formula, space group, case, theory, calculated band gap [eV]
ScTeSe4, C2/m, "sheet, 2 layers", HSE12s+SOC, 0.00
RhIn2, Fm-3m, "(111) surface, 3.6 Å film", rMS-RPBEl, 0.00